DFT results

We ran r2SCAN+rVV10//rev-vdW-DF2 on adsorbed P atoms on the Si-terminated PtSi(011) facet (b < a < c setting) (1.58 nm² cell) (remark: not checked against measurements) and found that its mean formation energy per adsorbate (0.6 per nm², against PH3(g) and H2(g)) is -0.16 eV, its mean formation energy per adsorbate (2.5 per nm², against PH3(g) and H2(g)) is -0.58 eV, its mean formation energy per adsorbate (5.1 per nm², against PH3(g) and H2(g)) is -0.56 eV, its mean formation energy per adsorbate (7.6 per nm², against PH3(g) and H2(g)) is -0.55 eV and its mean formation energy per adsorbate (10.1 per nm², against PH3(g) and H2(g)) is -0.46 eV. When an O atom (bonded to 1 Ga and 3 Zn; 2.73 Å from the defect) at an O vacancy holding two H (charge 0; as two H on metals; the missing O was bonded to 1 In, 1 Ga and 1 Zn; nearest metals Zn at 2.6 Å, In at 2.6 Å, Ga at 2.7 Å, Zn at 2.9 Å and Zn at 3.2 Å) in InGaZnO$_{4}$ in a low-density amorphous state at 5.53 g/cm³ is calculated with HSE06 on r2SCAN geometries (remark: such values missed their lab check; a learned potential made the glass), the quadrupole coupling C_Q of ¹⁷O is -2.03 MHz. When h-BN-like GaN with 41.7% Gd substitution on the cation sublattice, layers constrained to be planar (stress-free, one quasi-random Ga28Gd20N48 cell) is calculated with PBEsol (remark: not checked against measurements), the energy relative to the wurtzite phase is 185.1 meV per formula unit. When the reaction Zn(acnac)* + Hacnac(g) → Zn(acnac)2* + H* (on O) (acnac = 4-iminopent-2-en-2-olate) at a top Zn atom (originally bonded to 3 O) on bare (10$\bar{1}$0) surface of wurtzite ZnO (1.34 nm² cell) is calculated with r2SCAN+rVV10 (remark: not checked against measurements; a state may be metastable; crowded by its periodic images), the reaction energy of the ligand's uptake is -2.00 eV. When slip on (011) with slip vector [100] in WSi$_{2}$ (space group I4/mmm) (between atomic planes 0.97 Å apart, under 2% tensile biaxial strain in the plane) is calculated with RPBE on r2SCAN geometries (remark: not checked against measurements), the unstable stacking fault energy (relaxed only along the normal) is 1749 mJ/m². When V_O near the interface of an amorphous Al$_{2}$O$_{3}$ layer on bixbyite In$_{2}$O$_{3}$(001) (1.9 Å into the amorphous Al2O3 from interface 2, at a site bonded to 3 Al) is calculated with HISS (remark: one site in one model; one charge is only metastable; the same calculation in HSE06 missed its lab check), the transition level above valence band of bixbyite In2O3 (+1/0) is 4.59 eV. When the reaction NH* → H* + N* on Si-terminated ZrSi2(021) (axes c < a < b) is calculated with RPBE//rev-vdW-DF2 (remark: not checked against measurements), the reaction energy (each species adsorbed separately) is 0.13 eV. We ran PBEsol ΔSCF on r2SCAN+rVV10 geometries on a surface W atom (bonded to 10 W, and to C and S of the adsorbate; level with the adsorbate-free surface's top heavy atom) beside reacted PhSH (split into C6H5S (on W) and H (on W)) on adsorbate-free W(110) (coverage 0.88 per nm²) (remark: its lab check passed, but had no case like this; other products may be lower) and found that its core-level W 4f7/2 binding energy (from the Fermi level, calibrated to one measured line) is 31.46 eV and its core-level W 4f7/2 binding-energy shift (relative to the substrate's own line) is 0.07 eV. When gaseous SnMe(NMe2)2 (name: bis(dimethylamido)(methyl)tin) is calculated with ωB97X-D3(BJ), the zero-point energy is 5.438 eV. When the reaction OH* → H* + O* on Ni/Si-terminated NiSi(010) (axes b < a < c) is calculated with harmonic transition-state theory on optB88-vdW//rev-vdW-DF2 (remark: the same calculation in rev-vdW-DF2 missed its lab check on barriers), the log10 of the forward rate constant in s⁻¹ (200 °C) is 3.2, the log10 of the forward rate constant in s⁻¹ (300 °C) is 4.8, the log10 of the forward rate constant in s⁻¹ (400 °C) is 5.9 and the log10 of the backward rate constant in s⁻¹ (300 °C, per site at unit coverages) is -0.1. We ran RPBE on Ru on the Al site at the coincidence interface between RuAl(110) and N-terminated TiN(111) (one antisite atom per 1.64 nm², matched at 13:21 surface cells, rotated by 11.3°, TiN strained by 1.7% and -1.2%) (remark: not checked against measurements; an idealized interface, with no sites tried inside the TiN) and found that its segregation energy from a substitutional site in bulk RuAl (negative if bound) (most stable site) is -0.15 eV. When SiH$_{2}$OCH(CH$_{2}$N(CH$_{3}$)$_{2}$)(CH$_{3}$)_ad → dmap_ad + SiH$_{2}$_ad at the (111) surface of NiSi$_{2}$ (Si-terminated) (dmap: 1-dimethylamino-2-propoxide) is calculated with harmonic transition-state theory on optB88-vdW//rev-vdW-DF2 (remark: the same calculation in rev-vdW-DF2 missed its lab check on barriers), the log10 of the forward rate constant in s⁻¹ (200 °C) is 5.3, the log10 of the forward rate constant in s⁻¹ (300 °C) is 6.8, the log10 of the forward rate constant in s⁻¹ (400 °C) is 7.9 and the log10 of the backward rate constant in s⁻¹ (300 °C, per site at unit coverages) is 7.0.